Computed values

| crystal | space group | case | method | remark | result |
|---|---|---|---|---|---|
| stetindite (CeSiO4) | - | N substituting for O | r2SCAN with HSE06 band edges | - | unpaired electrons (charge +1) 2; unpaired electrons (charge 0) 1; unpaired electrons (charge -1) 0.00 |
| Na2Tl2OBr2 | I4/mmm | - | r2SCAN+rVV10 | - | layer ionisation energy 5.63 eV; layer electron affinity 2.65 eV; layer thickness between outermost nuclei 4.81 Å; layer strain when freed 0.2 %; layer spacing in the crystal 8.25 Å; shortest contact between layers 3.89 Å |
| NaHf2(AsO4)3 | R-3c | self-trapped hole | DFT (r2SCAN) | - | trapping energy 0.77 eV; level above valence band 2.33 eV; distortion energy 1.56 eV; hopping barrier 0.31 eV |
| monoclinic ZrO2 | - | complex of a Zr vacancy defect and interstitial H | hybrid DFT (HSE06) | shallow levels aren't counted | lowest stable charge -3 e |